gaseous TeOBr⁻, singlet, anion of: bromooxotellurium by B2GP-PLYP-D3(BJ)//ωB97X-D3(BJ) (remark: a ground state's spin is unsure) → electronic energy of the triplet relative to the singlet 0.01 eV